the aqueous conversion of [Zn(CN)(H2O)5]⁺ (octahedral, singlet, ligand bound by 1 C) to [Zn(CN)(H2O)3]⁺ (tetrahedral, singlet, ligand bound by 1 C) (balanced by liquid water; ligand, in any protonation state: cyanide) was studied in ωB97M-V/SMD//B3LYP-D4 with no outer waters (remark: not checked against measurements), where its ΔG° at 25 °C equals 4.3 kJ mol⁻¹.
the aqueous conversion of [Ge(C4H4O6)(OH)3(H2O)]⁻ (distorted octahedral, singlet, ligand bound by 1 alcohol O and 1 carboxyl O, protonated at alcohol O and carboxyl O) to [Ge(C4H4O6)(OH)3]⁻ (trigonal bipyramidal, singlet, ligand bound by 1 alcohol O and 1 carboxyl O, protonated at alcohol O and carboxyl O) (balanced by liquid water; ligand, in any protonation state: L-tartrate) was studied in r2SCAN-D4/SMD//B3LYP-D4 with no outer waters (remark: not checked against measurements), where its ΔG° at 25 °C equals -15.6 kJ mol⁻¹.
the aqueous conversion of [Fe(NH3)2(OH)(H2O)3]²⁺ (octahedral, sextet) to [Fe(NH3)2(OH)(H2O)2]²⁺ (trigonal bipyramidal, sextet) (water in the balanced reaction taken as liquid) was studied in r2SCAN-D4/SMD//B3LYP-D4 with no outer waters (remark: not checked against measurements), where its ΔG° at 25 °C equals 22.5 kJ mol⁻¹.
the aqueous conversion of [Cu(C6H5O2)(H2O)3]⁺ (square pyramidal, doublet, ligand bound by 1 phenolic O and 1 phenolic OH, protonated at coordinated phenolic O) to [Cu(C6H5O2)(H2O)4]⁺ (square pyramidal, doublet, ligand bound by 1 phenolic O, protonated at phenolic O) (balanced by liquid water; ligand, in any protonation state: catecholate) was studied in PBE0-D3(BJ)/SMD//B3LYP-D4 with no outer waters (remark: not checked against measurements), where its ΔG° at 25 °C equals 1.8 kJ mol⁻¹.
Within LC-ωPBE-D3(BJ)/SMD//B3LYP-D4 with no outer waters, the aqueous conversion of [Ru(NH3)(OH)4(H2O)] (octahedral, triplet) to [Ru(NH3)(OH)4(H2O)] (octahedral, singlet) (remark: not checked against measurements) is found to have a ΔG° at 25 °C of 34.7 kJ mol⁻¹.
Within LC-ωPBE-D3(BJ)/SMD//B3LYP-D4 with no outer waters, the aqueous conversion of [Si(OH)3(H2O)2]⁺ (trigonal bipyramidal, singlet) to [Si(OH)3(H2O)]⁺ (tetrahedral, singlet) (water in the balanced reaction taken as liquid) (remark: not checked against measurements) is found to have a ΔG° at 25 °C of 6.8 kJ mol⁻¹.
the aqueous conversion of [Zr(C2H3O2)(OH)3(H2O)2] (distorted octahedral, singlet, ligand bound by 1 carboxyl O) to [Zr(C2H3O2)(OH)3(H2O)] (octahedral, singlet, ligand bound by 2 carboxyl O) (balanced by liquid water; ligand, in any protonation state: acetate) was studied in PBE0-D3(BJ)/SMD//B3LYP-D4 with no outer waters (remark: not checked against measurements), where its ΔG° at 25 °C equals 4.0 kJ mol⁻¹.
the aqueous conversion of [Hf(C6H4O2)(OH)3(H2O)]⁻ (distorted octahedral, singlet, ligand bound by 2 phenolic O) to [Hf(C6H4O2)(OH)3(H2O)2]⁻ (pentagonal bipyramidal, singlet, ligand bound by 2 phenolic O) (balanced by liquid water; ligand, in any protonation state: catecholate) was studied in PBE0-D3(BJ)/SMD//B3LYP-D4 with no outer waters (remark: not checked against measurements), where its ΔG° at 25 °C equals 27.6 kJ mol⁻¹.
the aqueous conversion of [Cd(C3H4N2)(OH)(H2O)4]⁺ (octahedral, singlet, ligand bound by 1 ring N, protonated at ring N) to [Cd(C3H4N2)(OH)(H2O)3]⁺ (trigonal bipyramidal, singlet, ligand bound by 1 ring N, protonated at ring N) (balanced by liquid water; ligand, in any protonation state: imidazole) was studied in ωB97M-V/SMD//B3LYP-D4 with no outer waters (remark: not checked against measurements), where its ΔG° at 25 °C equals -3.8 kJ mol⁻¹.
the aqueous conversion of [NiF3(OH)(H2O)2]²⁻ (distorted octahedral, triplet) to [NiF3(OH)(H2O)]²⁻ (square pyramidal, triplet) (water in the balanced reaction taken as liquid) was studied in ωB97M-V/SMD//B3LYP-D4 with no outer waters (remark: not checked against measurements; a species may have a lower form), where its ΔG° at 25 °C equals -2.6 kJ mol⁻¹.
Within ωB97M-V/SMD//B3LYP-D4 with no outer waters, the aqueous conversion of [Fe(C10H12N2O8)(H2O)]⁻ (pentagonal bipyramidal, sextet, ligand bound by 2 amine N and 4 carboxyl O) to [Fe(C10H12N2O8)]⁻ (octahedral, sextet, ligand bound by 2 amine N and 4 carboxyl O) (balanced by liquid water; ligand, in any protonation state: ethylenediaminetetraacetate) (remark: not checked against measurements; a ligand is largely a radical, so the oxidation state is only formal) is found to have a ΔG° at 25 °C of -5.4 kJ mol⁻¹.
the aqueous conversion of [SbCl3(H2O)] (seesaw, singlet) to [SbCl3(H2O)2] (square pyramidal, singlet) (water in the balanced reaction taken as liquid) was studied in PBE0-D3(BJ)/SMD//B3LYP-D4 with no outer waters (remark: not checked against measurements), where its ΔG° at 25 °C equals 8.4 kJ mol⁻¹.